Simulation summary

[r2SCAN+U] Co2K6O7 [P21/c]: principal component of the electric field gradient at the cobalt site = 6.87 ×10²¹ V/m², EFG asymmetry (Co) = 0.02, absolute value of the nuclear quadrupole coupling constant of cobalt = 69.8 MHz, maximum cobalt nuclear quadrupole resonance (NQR) frequency = 14.9 MHz
[r2SCAN + SOC] Rb2CuCl4 [Cmce]: orbital moment μL of Cu for spins parallel to the a axis = 0.029 Bohr magnetons, Cu orbital moment for magnetization along the b axis = 0.048 Bohr magnetons